DFT results

According to PET-MAD-S 1.6 (machine-learned potential), La substituting for Sr in SrTaNO2 (I4cm) (1 in 8) has a substitution energy of -0.51 eV.

According to PBEsol+DMFT, a neutral Rh vacancy in RhPO5 (C2/c) (28-atom cell) has a largest lasting moment of a d shell in the paramagnet of 0.120 μB and a largest instantaneous moment of a d shell of 1.398 μB.

At the rVV10 level, LaSc3H4I8 (Imm2) shows a computed band gap of 1.92 eV.

At the r2SCAN meta-GGA level, a V_Ru^0 center (next to 9 Al, 1 Ni and 4 Ru) in Ru2NiAgAl6 (Amm2) (30-atom simulation cell) shows a mean outward shift of the defect site's first shell of neighbours of -0.043 Å and a largest shift of a host atom of 0.223 Å.

At the GGA-PBEsol level, a (11-20) slab of Ta4SnC2P (P-6m2) (slab thickness = 4.9 Å) shows a work function of 3.94 eV.

At the PBEsol+DMFT level, NaHf2VF11 (C2/m) shows a largest lasting moment of a d shell in the paramagnet of 2.967 μB and a largest instantaneous moment of a d shell of 2.995 μB.

At the HSE06 hybrid DFT level, a Se_Te center in MgY2Te4 (I41/amd) (1/16 substitution) shows a computed widest gap near the Fermi level of 1.282 eV and a computed gap between filled and empty levels of 1.282 eV.

According to HSE06 hybrid DFT, a (11-20) slab of LaNiO6I (P312) (slab thickness = 5.2 Å) has an electron affinity of 4.76 eV.